Simulation summary

| Compound | System | Theory | Remark | Net s spin on the atom (in its PAW sphere) [electrons] | Net p spin on the atom (in its PAW sphere) [electrons] | Net d spin on the atom (in its PAW sphere) [electrons] |
|---|---|---|---|---|---|---|
| amorphous InGaZnO4 of low density (4.75 g/cm³) | Ga atom (neighbours O at 1.85, 1.86, 1.86 and 1.86 Å; nearest metal In at 2.97 Å; 3.5 Å from the defect) at an O vacancy holding one H (charge 0; as H on metal; the missing O was bonded to 1 In, 1 Ga and 1 Zn; nearest metals In at 2.1 Å, Zn at 2.1 Å, Ga at 3.0 Å, Ga at 3.5 Å and Zn at 3.7 Å) | LAK on r²SCAN geometries | a learned potential made the glass; this form is never the stable one in HSE06 | 0.003 | -0.001 | 0.002 |